DFT (r2SCAN) gives trigonal B22P3S4 (P-3m1, #164) a net magnetic moment of 0.00 μB/atom.
r2SCAN+rVV10 predicts that rhombohedral Bi3PbSb6 (R3m, #160) has a net magnetic moment of 0.00 μB/atom.
DFT (r2SCAN) gives cubic AgMgP (P-43m, #215) a net magnetic moment of 0.00 μB/atom.
DFT (r2SCAN) gives tetragonal InNi2U2 (P4/mbm, #127) a net magnetic moment of 0.00 μB/atom.
DFT (r2SCAN) gives cubic indium(III) nitride (InN) (Pm-3n, #223) a net magnetic moment of 0.00 μB/atom.
HSE06+D3 gives InAlS2 (R3m) a net magnetic moment of 0.00 μB/atom.
r2SCAN+U predicts that K7Ba5Cu7O12 (Amm2) has a net magnetic moment of 0.00 μB/atom.
r2SCAN+rVV10 gives orthorhombic indium(III) arsenide (InAs) (Pnnm, #58) a net magnetic moment of 0.00 μB/atom.
DFT (r2SCAN) predicts that hexagonal TiMg2B6 (P6/mmm, #191) has a net magnetic moment of 0.00 μB/atom.
DFT (r2SCAN) gives cubic CuIr4Ti4Li3Si4 (P-43m, #215) a net magnetic moment of 0.00 μB/atom.
r2SCAN+U predicts that trigonal Mg3V2O9H2 (P-3m1, #164) has a net magnetic moment of 0.00 μB/atom.
DFT (r2SCAN) predicts that TiNb2 (I4/mmm) has a net magnetic moment of 0.00 μB/atom.
DFT (r2SCAN) gives tetragonal NbInO2F (P4/mmm, #123) a net magnetic moment of 0.00 μB/atom.
r2SCAN+U gives monoclinic NaCa2Ni2V2O12As (P21/c, #14) (remark: the magnetic order is undecided) a net magnetic moment of 0.00 μB/atom.
DFT (r2SCAN) predicts that rhombohedral AlNb6Ta (R-3m, #166) has a net magnetic moment of 0.00 μB/atom.
hybrid DFT (HSE06) predicts that Ca2Mg2(CN2)N2 (R-3m) has a net magnetic moment of 0.00 μB/atom.
hybrid DFT (HSE06) predicts that rhombohedral Pb2CaTeO6 (R3, #146) has a net magnetic moment of 0.00 μB/atom.
DFT (r2SCAN) gives BaAl2Ge2 (I4/mmm) a net magnetic moment of 0.00 μB/atom.
DFT (r2SCAN) gives tetragonal VCu2LiS4 (P-42m, #111) a net magnetic moment of 0.00 μB/atom.
DFT (r2SCAN) gives orthorhombic SnSrN2 (P212121, #19) a net magnetic moment of 0.00 μB/atom.
r2SCAN+U gives monoclinic NiNa4O3 (P21/c, #14) a net magnetic moment of 0.00 μB/atom.
DFT (r2SCAN) gives triclinic V3Ti4SbO18 (P1, #1) a net magnetic moment of 0.00 μB/atom.
DFT (r2SCAN) gives LiBiS2 (Pnma) a net magnetic moment of 0.00 μB/atom.
r2SCAN+rVV10 predicts that ZrTiO4 (C2/c) has a net magnetic moment of 0.00 μB/atom.
DFT-PBEsol gives tetragonal IrLaCa3 (P4/mmm, #123) a net magnetic moment of 0.00 μB/atom.
hybrid DFT (HSE06) gives CsScTe2 (R-3m) a net magnetic moment of 0.00 μB/atom.
hybrid DFT (HSE06) predicts that tetragonal aluminium niobate (AlNbO4) (I41md, #109) has a net magnetic moment of 0.00 μB/atom.
DFT (r2SCAN) predicts that cubic Ag2LiSb (Fm-3m, #225) has a net magnetic moment of 0.00 μB/atom.
hybrid DFT (HSE06) predicts that osarsite (OsAsS) has a net magnetic moment of 0.00 μB/atom.
DFT (r2SCAN) predicts that CaCdF4 (I41/amd) has a net magnetic moment of 0.00 μB/atom.
DFT (r2SCAN) gives monoclinic Ga2SrBa4Li2P4H2S2 (Pm, #6) a net magnetic moment of 0.00 μB/atom.
DFT (r2SCAN) predicts that monoclinic AlK5O4 (P21/c, #14) has a net magnetic moment of 0.00 μB/atom.